Calculated properties

Formula  Symmetry  Method  Volume per atom [Å³ per atom]
orthorhombic Co2SrO3  Cmmm  GGA-PBEsol  12.6